DFT-LDA gives rhombohedral SnSi7C8 [R3m, rhombohedral] ((0001) in-plane biaxial strain of +3%) a calculated minimum direct band gap of 2.434 eV.